Computed values

DD-r²SCAN + one-dimensional multiphonon theory with HSE06 coupling predicts that the complex formed by a substitutional Si impurity at the Hf site and a substitutional Si impurity at the Hf site in monoclinic HfO2 (μ_tot(q = +1) = 1 μB, μ_tot(q = 0) = 0 μB) (remark: the host also self-traps holes; from an extrapolated curve; such values missed their lab check badly, and real capture can be far faster) has a direct multiphonon hole capture cross-section at 300 K, charge state 0 of 2.4e-15 cm².
HSE06 + one-dimensional multiphonon theory predicts that the complex formed by H in an interstitial position and a substitutional Ta impurity at the Hf site in HfZrO4 (space group Pc) (total magnetic moment 1 μB for q = -1 and 0 μB for q = -2, metastable configuration at q = -1) (remark: a lower electronic state was found; such values missed their lab check badly, and real capture can be far faster) has a direct multiphonon electron capture cross-section at 300 K, charge state -1 of 3.2e-16 cm², a direct multiphonon electron capture cross-section at 150 K, charge state -1 of 9.9e-17 cm², a direct multiphonon electron capture cross-section at 450 K, charge state -1 of 5e-16 cm², an electron trapping coefficient at 300 K via direct multiphonon emission, trap charge state -1 prior to capture of 2.7e-09 cm³/s and an Ea of the electron capture cross section around 300 K, defect initially in charge state -1 of 0.03 eV.
HISS + one-dimensional multiphonon theory with HSE06 coupling gives Tc on Si's site in beta-Si3N4 (space group P63/m) (net spin 0 μB at charge -1 and 1 μB at charge -2) (remark: the carrier changes its orbital on the way; from an extrapolated curve; such values missed their lab check badly, and real capture can be far faster) a direct multiphonon electron capture cross-section at 300 K, charge state -1 of 2.6e-18 cm².
HISS + one-dimensional multiphonon theory with HSE06 coupling gives the complex formed by a Ga vacancy and a substitutional Hf impurity at the In site in InGaZnO4 (space group P2/m) (with an ordered cation distribution, In sublattice site surrounded by 6 O at 2.19 Å on average, net spin moment 1 μB when the charge is +1 and 2 μB when it is 0, in a metastable geometry when it is +1) (remark: may be a broken-symmetry spin state; one charge is never the lowest (negative U); the carrier changes its orbital on the way; from an extrapolated curve; near or past the s-wave limit, so it only shows fast capture; such values missed their lab check badly, and real capture can be far faster) a direct multiphonon hole capture cross-section at 300 K, charge state 0 of 9.2e-15 cm².
HISS + one-dimensional multiphonon theory with HSE06 coupling predicts that a S vacancy in 2H-WS2 (space group P63/mmc) (μ_tot(q = 0) = 0 μB, μ_tot(q = -1) = 1 μB) (remark: from an extrapolated curve; other routes probably dominate; such values missed their lab check badly, and real capture can be far faster) has a direct multiphonon electron capture cross-section at 300 K, charge state 0 of 5.6e-22 cm².
HSE06 + one-dimensional multiphonon theory predicts that H in an interstitial position in GaP (total magnetic moment 1 μB for q = 0 and 0 μB for q = -1, metastable configuration at q = -1) (remark: one charge is never the lowest (negative U); from an extrapolated curve; such values missed their lab check badly, and real capture can be far faster) has a direct multiphonon electron capture cross-section at 300 K, charge state 0 of 1.1e-16 cm², a direct multiphonon electron capture cross-section at 150 K, charge state 0 of 1.4e-17 cm², a direct multiphonon electron capture cross-section at 450 K, charge state 0 of 3.5e-16 cm², an electron trapping coefficient at 300 K via direct multiphonon emission, trap charge state 0 prior to capture of 2.1e-09 cm³/s and an Ea of the electron capture cross section around 300 K, defect initially in charge state 0 of 0.08 eV.
HSE06 + one-dimensional multiphonon theory gives a substitutional Pb impurity at the Cd site in CdTe (μ_tot(q = +1) = 1 μB, μ_tot(q = 0) = 0 μB) (remark: other routes probably dominate; depends on where the coupling is taken; such values missed their lab check badly, and real capture can be far faster) a direct multiphonon hole capture cross-section at 300 K, charge state 0 of 5.1e-19 cm², a direct multiphonon hole capture cross-section at 150 K, charge state 0 of 7.2e-20 cm², a direct multiphonon hole capture cross-section at 450 K, charge state 0 of 1.1e-18 cm², a nonradiative hole capture coefficient at 300 K, direct multiphonon emission, for a centre initially in charge state 0 of 6.6e-12 cm³/s and an apparent activation energy Eσ for hole capture at charge 0, from the cross-section near 300 K of 0.06 eV.
r²SCAN + one-dimensional multiphonon theory with HSE06 coupling gives C on Si's site next to P on Si's site in 4H-SiC (space group P63mc) (on the quasi-cubic site of Si and the quasi-cubic site of Si, net spin 1 μB at charge 0 and 0 μB at charge -1) (remark: one charge is never the lowest (negative U); such values missed their lab check badly, and real capture can be far faster) a direct multiphonon electron capture cross-section at 300 K, charge state 0 of 1.2e-16 cm².
HISS + one-dimensional multiphonon theory with HSE06 coupling predicts that the complex formed by a N vacancy and a substitutional Zn impurity at the Ga site in GaN (μ_tot(q = +2) = 0 μB, μ_tot(q = +1) = 1 μB) (remark: one charge is never the lowest (negative U); other routes probably dominate; such values missed their lab check badly, and real capture can be far faster) has a direct multiphonon electron capture cross-section at 300 K, charge state +2 of 7.5e-20 cm².
DD-r²SCAN + one-dimensional multiphonon theory with HSE06 coupling gives a substitutional Pb impurity at the Zn site in ZnO (μ_tot(q = +1) = 1 μB, μ_tot(q = 0) = 0 μB) (remark: such values missed their lab check badly, and real capture can be far faster) a direct multiphonon electron capture cross-section at 300 K, charge state +1 of 2.5e-14 cm².
DD-r²SCAN + one-dimensional multiphonon theory with HSE06 coupling gives a substitutional Se impurity at the O site in bixbyite In2O3 (μ_tot(q = +1) = 1 μB, μ_tot(q = 0) = 0 μB) (remark: one charge is never the lowest (negative U); other routes probably dominate; such values missed their lab check badly, and real capture can be far faster) a direct multiphonon electron capture cross-section at 300 K, charge state +1 of 2.6e-15 cm².
HSE06 + one-dimensional multiphonon theory gives Mg on Al's site in theta-Al2O3 (space group C2/m) (on the Al site with 6 O neighbours at a mean 1.93 Å, net spin 2 μB at charge +1 and 1 μB at charge 0) (remark: the carrier changes its orbital on the way; from an extrapolated curve; such values missed their lab check badly, and real capture can be far faster) a direct multiphonon hole capture cross-section at 300 K, charge state 0 of 1.7e-16 cm², a direct multiphonon hole capture cross-section at 150 K, charge state 0 of 6.4e-17 cm², a direct multiphonon hole capture cross-section at 450 K, charge state 0 of 4.3e-16 cm², a nonradiative hole capture coefficient at 300 K, direct multiphonon emission, for a centre initially in charge state 0 of 7.7e-10 cm³/s and an apparent activation energy Eσ for hole capture at charge 0, from the cross-section near 300 K of 0.06 eV.
HISS + one-dimensional multiphonon theory with HSE06 coupling gives O on As's site in zinc-blende GaAs (space group F-43m) (net spin 0 μB at charge +1 and 1 μB at charge 0) (remark: one charge is never the lowest (negative U); near or past the s-wave limit, so it only shows fast capture; such values missed their lab check badly, and real capture can be far faster) a direct multiphonon electron capture cross-section at 300 K, charge state +1 of 3.7e-13 cm².
HSE06 + one-dimensional multiphonon theory gives a substitutional Hg impurity at the Ti site in tetragonal SrTiO3 (μ_tot(q = -1) = 1 μB, μ_tot(q = -2) = 0 μB) (remark: one charge is never the lowest (negative U); the carrier changes its orbital on the way; depends on the cell's size; may include a distortion of the host itself; such values missed their lab check badly, and real capture can be far faster) a direct multiphonon electron capture cross-section at 300 K, charge state -1 of 1.1e-19 cm², a direct multiphonon electron capture cross-section at 150 K, charge state -1 of 1.4e-20 cm², a direct multiphonon electron capture cross-section at 450 K, charge state -1 of 5.8e-19 cm², an electron trapping coefficient at 300 K via direct multiphonon emission, trap charge state -1 prior to capture of 1.3e-12 cm³/s and an Ea of the electron capture cross section around 300 K, defect initially in charge state -1 of 0.10 eV.
DD-r²SCAN + one-dimensional multiphonon theory with HSE06 coupling predicts that the complex formed by H in an interstitial position and S on a lattice site in cubic diamond (C) (μ_tot(q = +1) = 0 μB, μ_tot(q = 0) = 1 μB) (remark: from an extrapolated curve; other routes probably dominate; such values missed their lab check badly, and real capture can be far faster) has a direct multiphonon electron capture cross-section at 300 K, charge state +1 of 1.3e-19 cm².
r²SCAN + one-dimensional multiphonon theory with HSE06 coupling predicts that a substitutional Ru impurity at the Ti site in rutile (TiO2) (total magnetic moment 3 μB for q = +1 and 2 μB for q = 0, metastable configuration at q = +1) (remark: the carrier changes its orbital on the way; depends on the cell's size; from an extrapolated curve; other routes probably dominate; depends on where the coupling is taken; such values missed their lab check badly, and real capture can be far faster) has a direct multiphonon electron capture cross-section at 300 K, charge state +1 of 2e-17 cm².
HISS + one-dimensional multiphonon theory with HSE06 coupling gives a substitutional Ge impurity at the B site in cubic BAs (space group F-43m) (μ_tot(q = +1) = 0 μB, μ_tot(q = 0) = 1 μB) (remark: other routes probably dominate; such values missed their lab check badly, and real capture can be far faster) a direct multiphonon electron capture cross-section at 300 K, charge state +1 of 1.3e-14 cm².
r²SCAN + one-dimensional multiphonon theory with HSE06 coupling predicts that a substitutional S impurity at the O site in tetragonal rutile SnO2 (μ_tot(q = +5) = 1 μB, μ_tot(q = +4) = 0 μB) (remark: one charge is never the lowest (negative U); the same atoms are lower as another defect; it has rearranged away from the named sites; an unsure charge correction; one charge would lose its carrier to a band; from an extrapolated curve; such values missed their lab check badly, and real capture can be far faster) has a direct multiphonon electron capture cross-section at 300 K, charge state +5 of 1.7e-14 cm².
r²SCAN + one-dimensional multiphonon theory with HSE06 coupling gives antisite B on the N sublattice in hexagonal BN (μ_tot(q = +1) = 1 μB, μ_tot(q = 0) = 0 μB) (remark: one vibration describes it poorly; depends on where the coupling is taken; such values missed their lab check badly, and real capture can be far faster) a direct multiphonon hole capture cross-section at 300 K, charge state 0 of 7.8e-17 cm².
DD-r²SCAN + one-dimensional multiphonon theory with HSE06 coupling gives a substitutional Co impurity at the La site in hexagonal La2O3 (μ_tot(q = -2) = 2 μB, μ_tot(q = -3) = 1 μB) (remark: it has rearranged away from the named sites; a lower electronic state was found; a real capture probably passes through an excited state; other routes probably dominate; such values missed their lab check badly, and real capture can be far faster) a direct multiphonon electron capture cross-section at 300 K, charge state -2 of 1.4e-20 cm².
DD-r²SCAN + one-dimensional multiphonon theory with HSE06 coupling gives a substitutional Zr impurity at the Mg site in MgO (μ_tot(q = +1) = 1 μB, μ_tot(q = 0) = 2 μB) (remark: the carrier changes its orbital on the way; from an extrapolated curve; other routes probably dominate; such values missed their lab check badly, and real capture can be far faster) a direct multiphonon electron capture cross-section at 300 K, charge state +1 of 1.2e-18 cm².
DD-r²SCAN + one-dimensional multiphonon theory with HSE06 coupling predicts that a substitutional N impurity at the S site in sphalerite (ZnS) (μ_tot(q = +2) = 1 μB, μ_tot(q = +1) = 0 μB) (remark: it has rearranged away from the named sites; such values missed their lab check badly, and real capture can be far faster) has a direct multiphonon hole capture cross-section at 300 K, charge state +1 of 3.4e-19 cm².
r²SCAN + one-dimensional multiphonon theory with HSE06 coupling predicts that Cu on Y's site in cubic Y2O3 (space group Ia-3) (on the Y site with 6 O neighbours at a mean 2.28 Å, net spin 1 μB at charge -1 and 0 μB at charge -2) (remark: it has rearranged away from the named sites; the host also self-traps holes; from an extrapolated curve; other routes probably dominate; depends on where the coupling is taken; such values missed their lab check badly, and real capture can be far faster) has a direct multiphonon hole capture cross-section at 300 K, charge state -2 of 9.7e-17 cm².
HSE06 + one-dimensional multiphonon theory gives the complex formed by a substitutional P impurity at the Si site and a substitutional C impurity at the O site in α-quartz SiO2 (μ_tot(q = +1) = 2 μB, μ_tot(q = 0) = 1 μB) (remark: such values missed their lab check badly, and real capture can be far faster) a direct multiphonon hole capture cross-section at 300 K, charge state 0 of 1.1e-20 cm², a direct multiphonon hole capture cross-section at 150 K, charge state 0 of 5.4e-21 cm², a direct multiphonon hole capture cross-section at 450 K, charge state 0 of 3.4e-20 cm², a nonradiative hole capture coefficient at 300 K, direct multiphonon emission, for a centre initially in charge state 0 of 6e-14 cm³/s and an apparent activation energy Eσ for hole capture at charge 0, from the cross-section near 300 K of 0.05 eV.
r²SCAN + one-dimensional multiphonon theory with HSE06 coupling predicts that a substitutional Nb impurity at the Ga site in β-Ga2O3 (space group C2/m) (gallium site having 6 oxygen neighbours, mean distance 2.00 Å, excess of spin-up over spin-down worth 0 μB at charge +2 and 1 μB at charge +1) (remark: from an extrapolated curve; other routes probably dominate; such values missed their lab check badly, and real capture can be far faster) has a direct multiphonon electron capture cross-section at 300 K, charge state +2 of 4.5e-15 cm².
HSE06 + one-dimensional multiphonon theory predicts that a substitutional Cu impurity at the Si site in sinoite (Si2N2O) (μ_tot(q = -1) = 2 μB, μ_tot(q = -2) = 1 μB) (remark: from an extrapolated curve; other routes probably dominate; depends on where the coupling is taken; such values missed their lab check badly, and real capture can be far faster) has a direct multiphonon hole capture cross-section at 300 K, charge state -2 of 1.8e-20 cm², a direct multiphonon hole capture cross-section at 150 K, charge state -2 of 1.7e-20 cm², a direct multiphonon hole capture cross-section at 450 K, charge state -2 of 3.9e-20 cm², a nonradiative hole capture coefficient at 300 K, direct multiphonon emission, for a centre initially in charge state -2 of 1.4e-13 cm³/s and an apparent activation energy Eσ for hole capture at charge -2, from the cross-section near 300 K of 0.03 eV.
DD-r²SCAN + one-dimensional multiphonon theory with HSE06 coupling predicts that the complex formed by C on a lattice site and Bi on a lattice site in Si (μ_tot(q = +1) = 0 μB, μ_tot(q = 0) = 1 μB) (remark: from an extrapolated curve; depends on where the coupling is taken; such values missed their lab check badly, and real capture can be far faster) has a direct multiphonon hole capture cross-section at 300 K, charge state 0 of 9.1e-18 cm².
HSE06 + one-dimensional multiphonon theory predicts that a vacancy of Si next to interstitial H in zinc-blende SiGe (space group F-43m) (an ordered alloy, net spin 2 μB at charge -1 and 1 μB at charge -2) (remark: the spin is unsure; from an extrapolated curve; such values missed their lab check badly, and real capture can be far faster) has a direct multiphonon electron capture cross-section at 300 K, charge state -1 of 1.3e-16 cm², a direct multiphonon electron capture cross-section at 150 K, charge state -1 of 4.8e-17 cm², a direct multiphonon electron capture cross-section at 450 K, charge state -1 of 1.9e-16 cm², an electron trapping coefficient at 300 K via direct multiphonon emission, trap charge state -1 prior to capture of 2.7e-09 cm³/s and an Ea of the electron capture cross section around 300 K, defect initially in charge state -1 of 0.03 eV.
HISS + one-dimensional multiphonon theory with HSE06 coupling gives N on O's site in monoclinic ZrO2 (space group P21/c) (on the O site with 4 Zr neighbours at a mean 2.21 Å, net spin 1 μB at charge 0 and 0 μB at charge -1, in a metastable form at charge 0) (remark: one charge is never the lowest (negative U); the host also self-traps holes; other routes probably dominate; such values missed their lab check badly, and real capture can be far faster) a direct multiphonon hole capture cross-section at 300 K, charge state -1 of 4.6e-17 cm².
DD-r²SCAN + one-dimensional multiphonon theory with HSE06 coupling predicts that a substitutional Cu impurity at the Ge site in tetragonal GeO2 (μ_tot(q = 0) = 3 μB, μ_tot(q = -1) = 2 μB) (remark: from an extrapolated curve; near or past the s-wave limit, so it only shows fast capture; such values missed their lab check badly, and real capture can be far faster) has a direct multiphonon hole capture cross-section at 300 K, charge state -1 of 1.8e-12 cm².
HISS + one-dimensional multiphonon theory with HSE06 coupling predicts that H in an interstitial position in wurtzite BeO (μ_tot(q = 0) = 1 μB, μ_tot(q = -1) = 0 μB) (remark: one charge is never the lowest (negative U); other routes probably dominate; such values missed their lab check badly, and real capture can be far faster) has a direct multiphonon hole capture cross-section at 300 K, charge state -1 of 4e-19 cm².
HISS + one-dimensional multiphonon theory with HSE06 coupling predicts that the complex formed by a N vacancy and a substitutional Hf impurity at the Al site in AlN (μ_tot(q = 0) = 2 μB, μ_tot(q = -1) = 1 μB) (remark: from an extrapolated curve; such values missed their lab check badly, and real capture can be far faster) has a direct multiphonon electron capture cross-section at 300 K, charge state 0 of 3.6e-20 cm².